First-principles data

r2SCAN+D3(BJ)-ATM predicts that Mg2CdZnO4 (P-4m2) (+1% uniaxial strain along [001], other dimensions held) has an average electronic part of the relative permittivity of 3.703 and a mean long-wavelength refractive index of 1.924.